DFT results

r²SCAN run on Au₂Cu₂Sn in P4/mbm, No. 127, neutral gold vacancy (V_Au), 30-atom supercell finished: electronic density of states near the Fermi level (within about 0.4 eV) = 0.272 states/eV per atom